[r2SCAN] LiMgAg3 in P4/mmm: magnetic moment = 0.00 μB/atom
[r2SCAN] orthorhombic Ba2CuO3 in No. 71: magnetic moment = 0.00 μB/atom
[r2SCAN] orthorhombic Tm4Ga3Si in No. 25 (remark: 4f moments left out; the magnetic order is undecided): magnetic moment = 0.11 μB/atom
[r2SCAN+U] NaNdFeWO6 in P21 (remark: 4f moments left out): magnetic moment = 0.00 μB/atom
[r2SCAN] orthorhombic La3RuGe3 in No. 63 (remark: the magnetic order is undecided): magnetic moment = 0.06 μB/atom
[r2SCAN] rhombohedral AgScSe2 in No. 160: magnetic moment = 0.00 μB/atom
[r2SCAN] tetragonal Sr8MgMn3Ge8O4S24 in No. 82 (remark: the magnetic order is undecided): magnetic moment = 0.10 μB/atom
[r2SCAN+rVV10] ScTaGe in I4/mmm (remark: the magnetic order is undecided): magnetic moment = 0.00 μB/atom
[HSE06] MgO in Fm-3m: magnetic moment = 0.00 μB/atom
[r2SCAN+rVV10] cubic SrZrO3: magnetic moment = 0.00 μB/atom
[r2SCAN+rVV10] Ca3ZrO5 in I4/mcm: magnetic moment = 0.00 μB/atom
[r2SCAN+rVV10] Li2CdSb in Fm-3m: magnetic moment = 0.00 μB/atom